Calculated properties

amorphous In-Ga-Zn oxide (In:Ga:Zn = 3:1:1), In atom (bonded to 6 O; 3.95 Å from the defect) at an O vacancy with one H 2.7 Å away (charge -1; as H on metal; the missing O was bonded to 2 In and 1 Ga; the metals nearest to the vacant site are In at 1.5 Å, Ga at 1.7 Å, In at 2.9 Å, Zn at 3.2 Å and In at 3.3 Å) by r2SCAN (remark: such values missed their lab check, which had only other elements; a learned potential made the glass; metals trap two of the electrons, and in HSE06 such forms are almost never as stable as charge +1; includes a lasting rearrangement of the glass) -> quadrupole coupling C_Q of ¹¹⁵In 148 MHz, field-gradient asymmetry η 0.28